Calculated properties

At the EAM (force field) level, ZrW2 (Fd-3m) (-3.6% biaxial strain in the (001) plane) shows a lowest optical phonon frequency at Γ (imaginary shown as negative) of 77.97 cm^-1. At the SevenNet-l3i5 (machine-learned potential) level, AuGaSSe (R3m) shows a lowest optical phonon frequency at Γ (imaginary shown as negative) of -72.37 cm^-1. At the PET-MAD-S 1.6 (machine-learned potential) level, trigonal Mg3Hg2ZnTe6 (P3m1, No. 156) shows a lowest optical phonon frequency at Γ (imaginary shown as negative) of 13.77 cm^-1. According to DFT (r2SCAN), SnSi3 (P3m1) (+2.4% uniaxial strain along [1-100]) has a lowest optical phonon frequency at Γ (imaginary shown as negative) of 74.84 cm^-1. According to DFT (PBEsol), Ti2CSn MAX phase (P63/mmc) has a lowest optical phonon frequency at Γ (imaginary shown as negative) of 70.74 cm^-1. At the SevenNet-l3i5 (machine-learned potential) level, Pb3ZrNb2O9 (Pmm2) shows a lowest optical phonon frequency at Γ (imaginary shown as negative) of -39.36 cm^-1. According to PET-OMat-S (machine-learned potential), monoclinic Co9Ag2Cu (Pm, No. 6) has a lowest optical phonon frequency at Γ (imaginary shown as negative) of 64.74 cm^-1. According to MACE-MPA-0 (machine-learned potential), tetragonal Ag3In4 (I4/mmm, No. 139) has a lowest optical phonon frequency at Γ (imaginary shown as negative) of 15.02 cm^-1. At the PBE+D3(BJ) level, trigonal SnPtTe4 (P3m1, No. 156) shows a lowest optical phonon frequency at Γ (imaginary shown as negative) of 30.97 cm^-1. According to DFT (r2SCAN), orthorhombic Sc2AlN3 (Immm, No. 71) (-1.5% biaxial strain parallel to (001)) has a lowest optical phonon frequency at Γ (imaginary shown as negative) of 151.9 cm^-1. According to MACE-MPA-0 (machine-learned potential), La2Ag3Ni3Al4 (Amm2) has a lowest optical phonon frequency at Γ (imaginary shown as negative) of 58.97 cm^-1. According to DFT (PBEsol), marcasite-type RuSb2 (+1% biaxial strain parallel to (001)) has a lowest optical phonon frequency at Γ (imaginary shown as negative) of 87.19 cm^-1.